Computed values

formula & case & theory & remark & result \\
\hline
TiN(111)–Hf$_{0.5}$Zr$_{0.5}$O$_2$–TiN(111) sandwich structure with Hf$_{0.5}$Zr$_{0.5}$O$_2$ in the orthorhombic phase & Ti vacancy (in the electrode's outer plane that the polarization points towards; nearest its centre are Zr at 0.2 Å, N at 2.1 Å and N at 2.2 Å) in a stack & PBEsol on r²SCAN geometries & atoms' shifts narrowly missed their lab check; one small model of the interface; atoms move off their sites; the stack's own moments are left out & initial-state Zr 3d binding energy shift due to the defect, for a single atom 3.1 Å from the defect centre 0.24 eV; mean initial-state N 1s core-level shift (CLS) in binding energy due to the defect for 2 atoms at 3.6 Å from its centre 0.05 eV \\
o-Hf$_{0.5}$Zr$_{0.5}$O$_2$(100)/a-SiO$_2$ heterostructure & O vacancy with added H (charge +1; 0.8 Å into the orthorhombic Hf0.5Zr0.5O2 from the interface; nearest its centre are H at 0.0 Å, Zr at 2.0 Å and Hf at 2.0 Å) in a stack & PBEsol on HSE06 geometries & atoms' shifts narrowly missed their lab check; one small model of the interface; the alloy is an ordered stand-in & initial-state Zr 3d binding energy shift due to the defect, for a single atom 2.0 Å from the defect centre 0.63 eV; initial-state Hf 4f binding energy shift due to the defect, for a single atom 2.0 Å from the defect centre 0.48 eV; initial-state O 1s binding energy shift due to the defect, for a single atom 2.4 Å from the defect centre 0.38 eV; initial-state O 1s binding energy shift due to the defect, for a single atom 2.5 Å from the defect centre 0.30 eV; initial-state O 1s binding energy shift due to the defect, for a single atom 2.6 Å from the defect centre 0.30 eV; mean initial-state O 1s core-level shift (CLS) in binding energy due to the defect for 2 atoms at 2.7 Å from its centre 0.25 eV \\